First-principles data

DFT (PBEsol) run on Ti2TaVC4 in P2/m finished: unit cell dimension a = 5.245 Å, b-axis length = 3.040 Å, lattice parameter c = 5.264 Å, crystal density = 7.881 g cm⁻³, mean nearest-neighbour distance = 2.133 Å, β angle of the conventional unit cell = 109.4 degrees
r2SCAN meta-GGA run on Zr2ZnIn in Cmmm finished: unit cell dimension a = 6.154 Å, b-axis length = 8.384 Å, lattice parameter c = 3.142 Å, crystal density = 7.431 g cm⁻³, mean nearest-neighbour distance = 3.038 Å